## CCHCHCHCO on the (211) surface of rhodium
RPBE//rev-vdW-DF2 results
remark: the same calculation in rev-vdW-DF2 missed its lab check
E_form (ref. CH4(g), H2O(g), H2(g)): 6.66 eV

## an interstitial N2 molecule in amorphous In-Ga-Zn oxide (In:Ga:Zn = 2:1:1), at a site beside a void where it rests at charge 0 as an N2 molecule, with N bonded to no metal, and N bonded to no metal, Fermi level at the conduction band minimum, against N2 gas
HISS results
remark: a learned potential made the glass; not checked against measurements; without dispersion; one site in one model
formation energy in charge state 0: 0.12 eV

## Rh(CH2CHCH2) on Al/Rh-terminated RhAl(110)
optB88-vdW//rev-vdW-DF2 results
remark: the same calculation in rev-vdW-DF2 missed its lab check
reaction energy of formation from solid rhodium, gaseous CH4 and gaseous H2: 2.84 eV

## Mo(CH3C(O)CC(CH3)O)(acac)2 adsorbed on Mo(110), acac: acetylacetonate
optB88-vdW//rev-vdW-DF2 results
remark: the same calculation in rev-vdW-DF2 missed its lab check; some starts fell apart, so it may be short-lived
formation energy taking Mo(s), CH4(g), H2O(g) and H2(g) as the reference states: 8.76 eV

## N occupying the oxygen site in amorphous 4:1:1 In-Ga-Zn oxide, mean over sites, Fermi level at the conduction band minimum, against ½N2 and ½O2
r2SCAN results
remark: a learned potential made the glass; not checked against measurements, and a related check on crystals missed
formation energy in charge state +1: 5.24 eV
formation energy in charge state -1: 4.56 eV

## CHCHCHCCH adsorbed on Cu(111)
rev-vdW-DF2 results
remark: this method missed its lab check
formation energy with CH4(g) and H2(g) as reference states: 7.35 eV

## Mo(H2O)(NH) adsorbate on the mixed molybdenum/nitrogen termination of beta-Mo2N(001)
optB88-vdW//rev-vdW-DF2 results
remark: the same calculation in rev-vdW-DF2 missed its lab check
formation energy taking Mo(s), NH3(g), H2O(g) and H2(g) as the reference states: -0.16 eV

## self-trapped holes (a peroxide at charge +2) in amorphous Ga-Zn oxide (Ga:Zn = 2:1), on atoms within a few Å of an O site at the top of the valence band, originally bonded to Ga at 1.86 Å, Zn at 1.88 Å, Zn at 2.00 Å, Fermi level at the conduction band minimum, against the perfect film
r2SCAN results
remark: a learned potential made the glass; not checked against measurements, and a related check on crystals missed; a single hole may be bound too weakly; one site in one model; includes a lasting rearrangement of the glass; a lower form of another sort isn't counted; the holes would rather be in the valence band
formation energy in charge state +1: 1.87 eV